DFT-PBEsol predicts that Fe4Zn3GaAl4 [Imm2] has an energy of mixing ΔE_mix (reference states: FeGaAl and FeZnAl, both in space group I4mm) of -0.300 meV per atom.